Simulation summary

When a defect pair of C on the O site and Ga on the Al site in alpha-aluminium oxide [R-3c] (charge +1, spin 1/2, about C1 symmetry, nucleus: O with 4 Al at 1.85 to 2.17 Å, 2.5 Å from the atom with the most spin) is calculated with DFT-HSE06 (remark: this charge is never the stable one), the net p spin on the atom (in its PAW sphere) is 0.046 electrons.
We ran DFT-HSE06 on a defect pair of Mg on the Zr site and an O-site vacancy in m-zirconium oxide (charge -1, spin 1/2, on the O site with 3 Zr at a mean 2.09 Å, about C1 symmetry, nucleus: O with 2 Zr at 2.00 to 2.03 Å and 1 Mg at 2.13 Å, 3.62 Å from the atom with the most spin) and found that its net p spin on the atom (in its PAW sphere) is 0.008 electrons.